compound; case; theory; remark; BE(Ga 2p3/2) relative to E_vac of the surface prior to adsorption (single-line experimental calibration) [eV]
hydroxylated β-Ga2O3(010), with 5.8 terminal OH and 5.8 bridging OH per nm²; "surface Ga atom (bonded to 5 O, and to O of the adsorbate; 1.8 Å below the adsorbate-free surface's top heavy atom) beside intact adsorbed MeOH, coverage 0.73 per nm²"; r²SCAN ΔSCF on r²SCAN+rVV10 geometries; "its lab check passed, but had no case like this; its calibration, in a metal, may not carry over"; 1122.58